{"formula": "CaCd2Hg2S5", "sg": "Imm2", "xc": "r2SCAN-L", "V/N [Å^3/atom]": 27.0}